| crystal | space group | system | functional | remark | result |
|---|---|---|---|---|---|
| Cl-passivated Si(100)-2×1 (one Cl on every dimer atom) after Cl-to-F exchange at an areal density of 6.8 nm⁻² | - | recoil ejection of SiF from the surface, 8.553 eV of recoil energy imparted along the outward normal to the entire SiF moiety, attached via 3 Si–Si bonds with its Si lying 1.51 Å beneath the topmost atom, 1.18 nm² simulation cell, 0 K, single run | r2SCAN molecular dynamics | - | strongest force attracting the SiF species back towards the surface 4.66 eV/Å; height gain of the SiF at peak restoring force 1.11 angstrom; polar emission angle of SiF on clearing the surface 23 °; in-plane COM kinetic energy of the outgoing SiF as it escapes the surface 0.16 eV; internal kinetic energy E_kin,int of SiF on clearing the surface 0.16 eV; kinetic energy of the substrate when the SiF group clears the surface 0.79 eV |
| MgO | Fm-3m | interstitial Cl | r2SCAN with HSE06 band edges | a lower state may be missing; a further charge may be stable | lower end of the stable charge-state range -1 e |